| Compound | Space group | Functional | L* value | Redness (a*) | Colour coordinate b* | CIELAB chroma C* |
|---|---|---|---|---|---|---|
| SrIrZn2Ga | P4/mmm | r²SCAN | 68 | 1 | -6 | 6 |
| SrGa2Bi | P21/m | r²SCAN+rVV10 | 79 | 0.00 | 0.00 | 1 |
| Zr₃CuS | Cmcm, orthorhombic | r²SCAN | 77 | 0.00 | 6 | 6 |
| BaNiGa | P2₁3, cubic | r²SCAN | 78 | -3 | 6 | 7 |
| Zr₃Pd₂In₃ | P6̄2m, hexagonal | r²SCAN | 78 | -1 | 5 | 5 |
| Y₂Pt₃AuGa₄ | P4̄m2, tetragonal | r²SCAN | 79 | 2 | 10 | 10 |
| Ru₃Rh | P6̄m2, hexagonal | r²SCAN | 88 | -1 | -1 | 2 |
| Ti3GeN2 | P63/mmc | r²SCAN | 84 | -1 | 11 | 11 |